Computed values

| Formula | Space group | System | Theory | Remark | Result | measured |
|---|---|---|---|---|---|---|
| Sr2Pt6BC | P4mm | 2 + 2 superlattice | GGA-PBEsol | - | formation energy from the elements -0.41 eV/atom | - |
| Ga₂PSb | C2/m, #12 | - | HSE | doubtful: it includes the strain energy of another functional's geometry | formation energy from the elements 0.01 eV/atom | - |
| SnPt₄U | F4̄3m, #216 | - | HSE | - | DOS within ~0.4 eV of E_F 0.710 states/eV per atom; DOS spin polarization near E_F 67.22 %; largest on-site spin moment 2.168 Bohr magnetons | - |
| barium digermanide | P3̄m1, #164 | - | r²SCAN | - | DOS within ~0.4 eV of E_F 0.140 states/eV per atom | - |
| Sn₂Mo₃V₃ | R3̄, #148 | m/n superlattice, m = 2, n = 2 | HSE | doubtful: it includes the strain energy of another functional's geometry | formation energy from the elements -0.11 eV/atom | - |
| Sr4CuAuBi2 | P4/nmm | 2 + 2 superlattice | r2SCANh | - | theoretical bandgap 0.73 eV | - |
| Ga₂ZnCoSc₄ | R3̄m, #166 | - | BEEF-vdW | doubtful: it includes the strain energy of another functional's geometry | formation energy from the elements -0.48 eV/atom | - |
| RhCu3 | I4/mmm | - | GGA-PBEsol | - | calculated density 10.14 g/cm3; average distance from each atom to its closest neighbor 2.560 Å; a-axis lattice constant 3.669 Å; c 7.144 Å; mean separation ⟨d⟩ between copper and its 12 closest neighbors 2.572 Å | - |
| Al₃Ni₂CoPtRu | R3m, #160 | m/n superlattice, m = 1, n = 1 | MACE-MPA-0 (machine-learned potential) | - | c44 40.33 GPa; Γ-point frequency of the computational cell's topmost phonon branch 309.4 1/cm; ν_H 0.393; longitudinal wave speed c_L in a polycrystal 5.197 km/s; transverse wave speed c_T in a polycrystalline solid 2.183 km/s; Debye temperature Θ_D from the average sound velocity 313.6 K | - |
| NiMn₃ | P6̄m2, #187 | - | GGA-PBEsol | - | average volume per atom 10.3 Å3/atom | - |
| Ag₃Ti | Pmmn, #59 | - | PET-MAD-S 1.6 (machine-learned potential) | - | Hill-averaged shear modulus G_H 35.62 GPa; polycrystalline Young's modulus (Hill) 96.96 GPa; Γ-point frequency of the computational cell's topmost phonon branch 215.0 1/cm; ν_H 0.361; longitudinal wave speed c_L in a polycrystal 4.235 km/s; transverse wave speed c_T in a polycrystalline solid 1.976 km/s | - |
| strontium metasilicate | Pm3̄m, #221 | - | LC-ωPBE | - | strong optical absorption onset E_onset at 10 μm⁻¹ 11.91 eV; reflectance at 589 nm 6.076 %; real refractive index (589 nm) 1.654; absorption index k at 589 nm 0.000; real refractive index (193 nm) 1.709; absorption index k at 193 nm 0.000 | SrSiO3 (monoclinic): refractive index 1.599 (at 589 nm, smaller of two listed indices) |
| Mg2Cd2SSe3 | Cm | - | GLLB-SC | - | m_h* (harmonic average over directions) 0.474 mₑ | - |
| HgZnCdMgSe₄ | Pmm2, #25 | m/n superlattice, m = 1, n = 1 | PET-OMAD-S (machine-learned potential) | - | bulk modulus B_0 52 GPa | - |
| Ni₆SnMn | P4/mmm, #123 | m/n superlattice, m = 1, n = 1 | MACE-MPA-0 (machine-learned potential) | - | average volume per atom 12.1 Å3/atom | - |
| SnCs₂GeI₆ | Fm3̄m, #225 | m/n superlattice, m = 1, n = 1 | PET-OMat-S (machine-learned potential) | - | average volume per atom 46.5 Å3/atom | - |